DFT results

When the initial uptake of MoCl5 after the inhibitor butylphosphonic acid (100 Pa; a full layer wherever it stays) on native tungsten oxide, modeled as amorphous WO3 with 4.1 OH groups per nm², relative to amorphous SiO2 with 4.1 OH groups per nm² (precursor at 10 Pa) is calculated with transition-state theory on rev-vdW-DF2//r2SCAN+rVV10 (no better than guessing on published processes) (remark: this method missed its lab check on sticking probabilities; first steps on ideal surfaces, not a film's selectivity; one patch of a glass that a learned potential made; the limits are for a further step that takes 1 s or no time; the slab has a lower form; this approach missed its lab check on selectivity; uptake on SiO2 is rough; uptake on oxidised W is rough), the lower limit of log10 of the uptake rate on oxidised W over that on SiO2 (250 °C) is -0.5, the lower limit of log10 of the uptake rate on oxidised W over that on SiO2 (400 °C) is 0.2, the lower limit of log10 of the uptake rate on oxidised W over that on SiO2 (550 °C) is 0.7, the upper limit of log10 of the uptake rate on oxidised W over that on SiO2 (250 °C) is 4.2, the upper limit of log10 of the uptake rate on oxidised W over that on SiO2 (400 °C) is 3.4 and the upper limit of log10 of the uptake rate on oxidised W over that on SiO2 (550 °C) is 2.8.